Computed values

revTPSS run on lead gallium aluminum selenide PbGaAlSe4 (P4/nbm) (remark: doubtful: it includes the strain energy of another functional's geometry) finished: formation energy = -0.73 eV/atom
HSE06 run on AgHg2BTe4 (I-4) finished: formation energy = -0.07 eV/atom
vdW-DF3-opt1 run on Rb4HICl2 (Cmmm) (remark: doubtful: it includes the strain energy of another functional's geometry) finished: formation energy = -1.57 eV/atom
r2SCAN+rVV10 run on GaSb3STe5 (R3m) finished: formation energy = -0.16 eV/atom
TPSS run on ordered In0.4Al0.6As (I-4m2) (remark: doubtful: it includes the strain energy of another functional's geometry) finished: formation energy = -0.36 eV/atom
PET-OMat-S+D3(BJ) (machine-learned potential) run on Cd4Zn4S7Se (P3m1) finished: formation energy = -0.72 eV/atom
MS-B86bl run on magnesium calcium oxide MgCaO2 (Pmmn) (remark: doubtful: it includes the strain energy of another functional's geometry) finished: formation energy = -2.64 eV/atom
vdW-DF-cx run on magnesium cadmium zinc telluride Mg2CdZn2Te5 (R3m) (remark: doubtful: it includes the strain energy of another functional's geometry) finished: formation energy = -0.54 eV/atom
MACE-MPA-0 (machine-learned potential) run on Ge2Si3C2 (R3m) finished: formation energy = 0.34 eV/atom
PBEsol run on TiNb2TaC4 (Pmmm) finished: formation energy = -0.75 eV/atom
HSE06 run on RuPtAl2 (P4/mmm) finished: formation energy = -1.16 eV/atom
MS2 run on intermetallic RuRh2Ag (P3m1) (remark: doubtful: it includes the strain energy of another functional's geometry) finished: formation energy = 0.23 eV/atom
HSE06 run on intermetallic AgYAl (P63/mmc) finished: formation energy = -0.44 eV/atom
HSE06 run on copper aluminum silicide CuAl4Si (R-3m) (remark: doubtful: it includes the strain energy of another functional's geometry) finished: formation energy = -0.02 eV/atom
PET-OMat-S (machine-learned potential) run on intermetallic Hf2NbSn (P4/mmm) finished: formation energy = -0.26 eV/atom
PBEsol run on Ba2CdSeO6 (Fm-3m) finished: formation energy = -1.84 eV/atom
r2SCAN run on tantalum niobium vanadium nitride Ta3NbV2N6 (P-6) finished: formation energy = -1.24 eV/atom
optB88-vdW run on YZrAs2 (R-3m) finished: formation energy = -1.39 eV/atom
RPA@r2SCAN run on cesium potassium arsenide CsK2As (Fm-3m) finished: formation energy = -0.43 eV/atom
r2SCAN+D3(BJ) run on Cs2MgI4 (I4/mmm) finished: formation energy = -1.78 eV/atom
OFR2 run on yttrium ruthenium silicide YRuSi (P4/nmm) finished: formation energy = -0.83 eV/atom
HSE06 run on intermetallic Pd3Pt3Cu2 (Immm) finished: formation energy = -0.12 eV/atom
AM05 run on YAsTe (P4/nmm) finished: formation energy = -1.19 eV/atom
r2SCAN run on In2Al2NSb3 (Amm2) finished: formation energy = -0.14 eV/atom
rev-vdW-DF2 run on WPt3S8 (P-3m1) finished: formation energy = -0.53 eV/atom
rVV10 run on GaSeCl (P21/m) finished: formation energy = -0.87 eV/atom
PBEsol run on trigonal LiNbO3 finished: formation energy = -2.63 eV/atom; vs experiment: formation enthalpy = -1365.2 kJ/mol, or -2.8299 eV/atom (hexagonal, 298 K)
OFR2 run on intermetallic Cu3Ni (Fm-3m) finished: formation energy = 0.05 eV/atom
r2SCAN run on In4GaP3As2 (Imm2) finished: formation energy = -0.38 eV/atom
r2SCAN run on intermetallic VCu2 (Cmcm) finished: formation energy = 0.16 eV/atom
PET-OMat-S (machine-learned potential) run on La2YFe3Si6 (C2/m) finished: formation energy = -0.62 eV/atom
r2SCAN run on strontium silver phosphide SrAgP (P-6m2) finished: formation energy = -0.85 eV/atom